First-principles data

- TiHfSi2 (space group P21/m), (010)-oriented surface, 5.6 Å slab: GGA-PBE mean distance to the closest neighbouring atom 2.503 Å, extent of the slab's atomic coordinates along the surface normal 3.975 Å, shortest interatomic distance 2.399 Å
- Bi4Se5Te (space group C2/m): HSE calculated E_gap 0.68 eV
- Ti3CN2 (space group C2/m), (100) surface, 13.5 Å film: GGA-PBEsol calculated E_gap 0.00 eV
- Ge3SnSi2N8 (space group R-3m): PET-OMAD-S (machine-learned potential) mean atomic volume 9.9 Å^3/atom